Calculations on BiNp2N2 (space group I4/mmm) with r²SCAN yield a cohesive energy E_c of 5.50 eV atom⁻¹, a DOS at the Fermi level of 0.54 per eV per atom, a Sommerfeld constant without mass enhancement of 6.30 mJ/(mol K²) and a theoretical density of 11.47 g/cm^3.
Calculations on MnPt2Zn (space group I4/mmm) with r2SCAN with spin–orbit coupling yield an orbital moment μ_L of Mn for spins parallel to the c axis of 0.037 Bohr magnetons and a Mn orbital moment for magnetization along the a axis of 0.032 Bohr magnetons.
With r²SCAN, we obtain for Sc4OsGa3 (space group P4/mmm) an osmium electric field gradient (V_zz) of 10.5 ×10²¹ V/m², a η_Q(Os) of 0.00, a size of the Os NMR quadrupolar coupling C_Q of 219 MHz and a frequency of the uppermost Os NQR line of 109 MHz.
Calculations on orthorhombic NiIrSi (space group Pnma, orthorhombic) with r²SCAN yield an iridium electric field gradient (V_zz) of 9.82 ×10²¹ V/m² and a η_Q(Ir) of 0.15.
With r²SCAN, we obtain for orthorhombic HfPtCu (space group Cmcm, orthorhombic) a hafnium electric field gradient (V_zz) of 11.6 ×10²¹ V/m², a η_Q(Hf) of 0.00, a size of the Hf NMR quadrupolar coupling C_Q of 947 MHz, a frequency of the uppermost Hf NQR line of 203 MHz, a platinum electric field gradient (V_zz) of -9.08 ×10²¹ V/m² and a η_Q(Pt) of 0.61.
Calculations on trigonal Nb3Fe8Ir (space group P3m1, trigonal) with r²SCAN yield an iridium electric field gradient (V_zz) of -1.71 ×10²¹ V/m², a η_Q(Ir) of 0.00, a size of the Ir NMR quadrupolar coupling C_Q of 33.7 MHz and a frequency of the uppermost Ir NQR line of 16.9 MHz.
Calculations on the 197Au Mössbauer spectrum of BaYAuTe3 (space group Cmcm) with r2SCAN+rVV10 yield a quadrupolar splitting for Au of 0.55 mm/s, a gold electric field gradient (V_zz) of 4.64 ×10²¹ V/m² and a η_Q(Au) of 0.88.
With HSE, we obtain for trigonal LiPbMnCl6 (space group P-31c, trigonal) a theoretical E_gap of 0.56 eV.
Calculations on YFe3Si2 (space group P63/mmc) with r2SCAN with spin–orbit coupling yield a magnetocrystalline anisotropy energy per unit volume of -0.61 MJ/m³ and an E_MCA of -0.11 meV per magnetic atom.
With r²SCAN, we obtain for filled skutterudite BaIr4As12 an iridium electric field gradient (V_zz) of -1.08 ×10²¹ V/m², a η_Q(Ir) of 0.00, a size of the Ir NMR quadrupolar coupling C_Q of 21.2 MHz and a frequency of the uppermost Ir NQR line of 10.6 MHz.
With r²SCAN, we obtain for trigonal Pd2AuSn2 (space group P-3m1, trigonal) a gold electric field gradient (V_zz) of 20.5 ×10²¹ V/m² and a η_Q(Au) of 0.00.
With HSE, we obtain for interstitial carbon in amorphous O60Sr20Ti20 (mean over sites) (remark: this method missed its lab check; a learned potential made the glass; only 3 of 6 sites gave a value) a vertical CTL (+1 → 0) depth from the CBM of 0.24 eV.